crystal & theory & height of Mn relative to the top atomic plane of the clean surface [Å] & off-center displacement of Mn [Å] & Mn–W nearest-neighbour distance [Å] & Bader charge of the manganese atom [e] & change in the slab's magnetic moment [μB] & max. host atom displacement [Å] \\
\hline
single manganese solute atom on a substitutional site 2.2 Å below the (110) surface of tungsten & rev-vdW-DF2 & -2.22 & 0.05 & 2.69 & 0.17 & 2.1 & 0.06 \\